* alpha-quartz SiO2, S substitutional on O (S_O), charge state +1, C1 symmetry: RPBE at r2SCAN's lattice mean separation of the defect's sulfur atom from 2 neighbouring silicon atoms 2.168 Å